First-principles data

crystal  case  method  remark  result
H loss from cyclo[C(CH2CH3)(O)CHCHCHCHCH]* to the surface, giving cyclo[C(CH2CH3)(O)CHCCHCHCH]* + H*, on Ru(0001)  -  r2SCAN+rVV10//rev-vdW-DF2  not checked against measurements  reaction energy with each species adsorbed separately 0.29 eV
amorphous HfO2 with 6.7 OH/nm²  reaction [C11H19O2]* + HfCp(NMe2)3 → NMe2* + [C11H19O2]Hf(C5H5)(NMe2)2* (HfCp(NMe2)3 = (cyclopentadienyl)tris(dimethylamido)hafnium) at a full inhibitor layer of 2,2,6,6-tetramethyl-3,5-heptanedione (enol) (bound by Hthd + OH* → C11H19O2* + H2O; 1.7 per nm²), less one molecule per cell,, in-plane cell area 1.19 nm²  rev-vdW-DF2//r2SCAN+rVV10  not checked against measurements; a product has no bond to the surface, and might desorb; one patch of a glass that a learned potential made  reaction energy before product desorption, relative to the separated reactants -0.32 eV
bare Cu(111)  reaction Hf(NEtMe)4 → Hf(NEtMe)3* + NEtMe* (Hf(NEtMe)4 = tetrakis(ethylmethylamido)hafnium) at a full inhibitor layer of acetylacetone (enol) (bound by Hacac → C5H7O2* + ½ H2; 2.7 per nm²), less one molecule per cell,, 1.48 nm² cell  optB88-vdW//r2SCAN+rVV10  not checked against measurements; the inhibitors move aside, over an unknown barrier  reaction energy before product desorption, relative to the separated reactants 0.29 eV
CH3CH2C(O)CCHC* dissociation to CH3CHC(O)CCHC* + H* at the (110) surface of molybdenum  -  optB88-vdW//rev-vdW-DF2  not checked against measurements  reaction energy with each species adsorbed separately -0.17 eV
otherwise H-terminated 4H-SiC(000-1) with bilayer steps  reaction BH3(g) → BH2* + H* (dissociative adsorption) at two neighbouring atoms of a step's edge (bare Si and bare Si), in-plane supercell area 2.62 nm²  HSE06-D3(BJ)//r2SCAN+rVV10  not checked against measurements; a structure isn't fully relaxed; its electronic state is in doubt  E(product) − E(separated reactants) -2.80 eV
Ta(NH)F_ads → Ta(HF)N_ads on TaN(10-11) (ε phase, N surface termination)  -  RPBE//rev-vdW-DF2  this method puts whole depositions too far uphill  reaction energy with each species adsorbed separately 3.20 eV
amorphous SiO2 with 4.1 OH/nm²  reaction O-H* + IiPr → O* and (IiPr·H)* (IiPr = 1,3-diisopropylimidazol-2-ylidene), in-plane cell area 1.45 nm²  optB88-vdW//r2SCAN+rVV10  not checked against measurements; one patch of a glass that a learned potential made; the reference surface relaxed to a lower form; the slab has a lower form  reaction energy before product desorption, relative to the separated reactants -2.75 eV
W (110), bare  reaction ZrCp(NMe2)3 → C11H22N3Zr* + H* (by C-H scission; ZrCp(NMe2)3 = (cyclopentadienyl)tris(dimethylamido)zirconium), in-plane cell area 1.13 nm²  optB88-vdW//r2SCAN+rVV10  not checked against measurements  reaction energy before product desorption, relative to the separated reactants -3.82 eV
reaction HI* + O* → OH* + I* on Al-terminated γ-TiAl(110)  -  RPBE//rev-vdW-DF2  not checked against measurements  reaction energy with each species adsorbed separately -0.56 eV
silicon (100) surface, 2×1 dimer reconstruction, with one chlorine atom on each dimer atom  reaction Cl* + Si2H6 → SiH3* + SiH3Cl, in-plane cell area 1.18 nm²  HSE06-D3(BJ)//r2SCAN+rVV10  not checked against measurements  reaction energy to the fully separated products, referenced to the separated reactants -0.36 eV
reaction CO* → C* + O* on Si-terminated C49-TiSi2(021) (axes a < c < b)  -  RPBE//rev-vdW-DF2  not checked against measurements  reaction energy with each species adsorbed separately -1.28 eV
NH2/NH-terminated amorphous Si3N4 (4.3 NH2/nm², 4.3 NH/nm²)  reaction NH2* + Hhfac → hfac* + NH3 (Hhfac = hexafluoroacetylacetone (enol)), in-plane cell area 1.16 nm²  ωB97M-V//r2SCAN+rVV10  not checked against measurements; its edge-sharing tetrahedra may be unusually reactive; one patch of a glass that a learned potential made; the slab has a lower form  reaction energy before product desorption, relative to the separated reactants -0.87 eV; reaction energy to the fully separated products, referenced to the separated reactants -0.79 eV; E_des of the gaseous product 0.08 eV
CH3C(O)CHC(CH2)O* dissociation to CH2C(O)CHC(CH2)O* + H* at the (111) surface of rhodium  -  rev-vdW-DF2  not checked against measurements  reaction energy with each species adsorbed separately -0.40 eV
formation of MoF* and NH* from Mo(NH)F* on the Mo/N-terminated (001) facet of β-phase Mo2N  -  RPBE//rev-vdW-DF2  this method puts whole depositions too far uphill  reaction energy with each species adsorbed separately 0.44 eV
surface reaction SiCl2I(a) → SiCl2(a) + I(a) on the Si termination of TiSi(210) (unit cell axes b < c < a)  -  rev-vdW-DF2  not checked against measurements  reaction energy with each species adsorbed separately -0.08 eV
AlCl3I(ads) → AlCl2I(ads) + Cl(ads) on Al-terminated Al3Ta(110)  -  rev-vdW-DF2  this method puts whole depositions too far uphill  reaction energy with each species adsorbed separately -0.85 eV
reaction NH* + O* → OH* + N* on Si-terminated CoSi2(111) precovered with 16.1 Si per nm²  slab cell with a surface area of 1.12 nm²  r2SCAN+rVV10//rev-vdW-DF2  not checked against measurements; the surface itself rearranges  reaction energy with each species adsorbed separately -0.23 eV
otherwise H-terminated Si(001)-(2×1)  reaction SiH2CH3* → SiH* + CH4(g) (elimination from an adsorbed fragment; the group's CH3 leaves with one of its own H atoms) at the two atoms of one dimer (Ge-SiH2CH3 and Ge-H), in-plane supercell area 2.36 nm²  r2SCAN+rVV10  not checked against measurements  ΔE_rxn (separated products) 1.79 eV; reaction energy, final state = products on the surface before desorption 1.67 eV; desorption energy of the gas-phase product 0.12 eV
ring-opening of surface-bound cyclo[C(CC)CCHCHCH] into CCHCHCHCCC* on the aluminum/nickel-terminated (110) facet of NiAl  -  rev-vdW-DF2  not checked against measurements  reaction energy with each species adsorbed separately 0.63 eV
hydroxylated (-111) surface of monoclinic ZrO2, with 4.5 bridging OH groups per nm²  reaction Ru(tmm)(CO)3 → Ru(tmm)(CO)2* + CO (Ru(tmm)(CO)3 = tricarbonyl(trimethylenemethane)ruthenium) at a full inhibitor layer of acetic acid (bound by AcOH + OH* → C2H3O2* + H2O; 4.5 per nm²), less one molecule per cell,, in-plane cell area 1.33 nm²  ωB97M-V//r2SCAN+rVV10  not checked against measurements  reaction energy before product desorption, relative to the separated reactants 0.55 eV; reaction energy to the fully separated products, referenced to the separated reactants 0.90 eV
SiCl3F(ads) → SiCl3(ads) + F(ads) on Si-terminated tetragonal WSi2(112)  -  optB88-vdW//rev-vdW-DF2  not checked against measurements  reaction energy with each species adsorbed separately -1.28 eV
reaction Ir(EtCp)(CO)2* → Ir(EtCp)(CO)* + CO* on Ir(111)  -  r2SCAN+rVV10//rev-vdW-DF2  this method puts whole depositions too far uphill  reaction energy with each species adsorbed separately -0.64 eV
the reaction Co(Me-amd)2* → Co(CH3NC(CH3)NCH2)(Me-amd)* + H* on Co/Si-terminated CoSi(100)  Me-amd: N,N'-dimethylacetamidinate  optB88-vdW//rev-vdW-DF2  this method puts whole depositions too far uphill  reaction energy with each species adsorbed separately 0.30 eV
amorphous Al2O3 with 7.2 OH/nm²  reaction O-H* + Hf(NMe2)4 → O-Hf(NMe2)3* + HNMe2 (Hf(NMe2)4 = tetrakis(dimethylamido)hafnium) at a full inhibitor layer of acetylacetone (enol) (bound by Hacac + OH* → C5H7O2* + H2O; 3.6 per nm²), less one molecule per cell,, in-plane cell area 1.11 nm²  rev-vdW-DF2//r2SCAN+rVV10  not checked against measurements; one patch of a glass that a learned potential made; the slab has a lower form  reaction energy before product desorption, relative to the separated reactants 0.70 eV